MS2 gives tetragonal AlRu2Nb (110) (space group P4/mmm) (film thickness 8.7 Å) a DOS within ~0.2 eV of EF of 0.472 states/eV per atom.
revPBE predicts that C54 titanium digermanide (100) (film thickness 3.7 Å) has a DOS within ~0.2 eV of EF of 0.673 states/eV per atom.